Within r²SCAN+rVV10, monoclinic C8H6N4O8 [P21/c, no. 14] is found to have an energy offset between the first and second valence bands of 0.00 eV.

Within r²SCAN, rhombohedral B6CaRh12 [R-3m, no. 166] is found to have a ħω_p (intraband, unscreened) of 3.17 eV, a lowest principal unscreened plasma frequency of 3.01 eV, a lowest bulk plasmon energy of 22.40 eV, a localised surface plasmon Q factor (−ε1/ε2) for 633 nm light of 0.23, a solar absorptivity of the opaque material of 37 % and a visible transmittance T_vis at a film thickness of 10 nm of 21 %.

Within r²SCAN, monoclinic Ba5In2 [C2/c, no. 15] is found to have a ⟨q_Bader⟩(Ba) of 0.90 e and a ⟨q_Bader⟩(In) of -2.14 e.

Within HSE, tetragonal AlCa2Rh3Si4 [P-4m2, no. 115] is found to have a calculated band gap of 0.00 eV.